{"compound": "SrCa5Se6", "space_group": "C2/m", "method": "PET-OMat-S+D3(BJ) (machine-learned potential)", "formation energy per atom [eV/atom]": -2.1}
{"compound": "monoclinic N2 Ti3 Zn2 Zr1", "space_group": "Pm", "method": "r²SCAN+rVV10", "formation energy per atom [eV/atom]": -1.1}
{"compound": "monoclinic Li1 O1", "space_group": "C2/m", "system": "uniaxial strain ε = -1.2% along [010]", "method": "SCAN", "elastic strain energy [meV/atom]": 0.400, "axial stress under uniaxial loading (tensile positive) [GPa]": -1.034}
{"compound": "tetragonal Ba1 F1 Ge1 Sc1", "space_group": "P4/nmm", "system": "under biaxial strain of -1% in the (110) plane", "method": "DFT (PBEsol)", "elastic strain energy [meV/atom]": 1.297, "direction-averaged in-plane stress σip (positive for tension) [GPa]": -0.861}
{"compound": "BaMg3Se4", "space_group": "P63/mmc", "method": "DFT (PBEsol)", "harmonic average of the effective mass of holes over crystal directions [m_e]": 0.311, "modulus of rigidity (Hill average) [GPa]": 32.34, "isotropic Young's modulus in the Voigt–Reuss–Hill (VRH) scheme [GPa]": 81.33, "elastic constant C11 [GPa]": 92.34, "elastic constant C12 [GPa]": 36.11}
{"compound": "orthorhombic Br1 Cl2 F1 Pd1 Rb2", "space_group": "Amm2", "method": "hybrid DFT (HSE06)", "remark": "doubtful: the cell and its end members may not have kept one structure", "alloy formation enthalpy from the Amm2 parent compounds Rb2PdF3Br and Rb2PdCl3Br [meV/atom]": 12.72}
{"compound": "baddeleyite-type NbNO", "space_group": "P21/c", "system": "+1.5% biaxial strain in the (010) plane", "method": "DFT (r2SCAN)", "elastic strain energy [meV/atom]": 6.789, "direction-averaged in-plane stress σip (positive for tension) [GPa]": 6.672}
{"compound": "Ru3As7P5", "space_group": "P1", "method": "CAM-B3LYP", "modulus of rigidity (Hill average) [GPa]": 101.8, "isotropic Young's modulus in the Voigt–Reuss–Hill (VRH) scheme [GPa]": 241.7, "highest phonon frequency at q = 0 for the cell used in the calculation [cm-1]": 455.1, "Poisson's ratio (Voigt–Reuss–Hill average)": 0.187, "aggregate compressional wave velocity VP [km/s]": 6.565, "shear sound speed (polycrystalline) [km/s]": 4.073}